DFT results

When Pd3Au4 in Immm, orthorhombic is calculated with EAM (force field), the bulk modulus is 175 GPa.
We ran SevenNet-0 (machine-learned potential) on Ta2Hf5 in C2/m, monoclinic and found that its bulk modulus is 111 GPa.
We ran DFT (PBEsol) on KLaTi2O6 in P4/mmm, tetragonal and found that its bulk modulus is 190 GPa.
When PbSi2Ge3 in C222 is calculated with PET-MAD-S 1.6 (machine-learned potential), the bulk modulus is 64 GPa.
We ran MACE-MPA-0 (machine-learned potential) on Sr3Ag2Zn2Sb4 in P-3m1 and found that its bulk modulus is 39 GPa.
When Ti2CoVSi2 in R3m, rhombohedral is calculated with r2SCAN meta-GGA, the bulk modulus is 150 GPa.
We ran DFT (PBEsol) on LaPt2Ni in P4/mmm, tetragonal and found that its bulk modulus is 154 GPa.
When BaAgCuSb2 in P4/nmm, tetragonal is calculated with PET-MAD-S 1.6 (machine-learned potential), the bulk modulus is 58 GPa.
We ran PET-OMAD-S (machine-learned potential) on MgPd6In in P4/mmm, tetragonal and found that its bulk modulus is 151 GPa.
When W4Mn3 in R-3m, rhombohedral is calculated with SevenNet-0 (machine-learned potential), the bulk modulus is 228 GPa.
We ran SevenNet-0 (machine-learned potential) on Pt3Ir2Al in Cmmm, orthorhombic and found that its bulk modulus is 253 GPa.
When CuMg2GaTe4 in I-42m, tetragonal is calculated with MACE-MPA-0 (machine-learned potential), the bulk modulus is 41 GPa.
When Ga3B3As4P2 in P3m1, trigonal is calculated with PET-MAD-S 1.6 (machine-learned potential), the bulk modulus is 97 GPa.
We ran PET-OMat-S (machine-learned potential) on ordered ZnS0.75Te0.25 in Pm, monoclinic and found that its bulk modulus is 58 GPa.
We ran MACE-MPA-0 (machine-learned potential) on ScMn2Ge4 in I4/mmm, tetragonal (remark: doubtful: the cell is unstable against strain in DFT) and found that its bulk modulus is 79 GPa.
We ran DFT (PBEsol) on In6C3N2 in R-3m, rhombohedral and found that its bulk modulus is 113 GPa.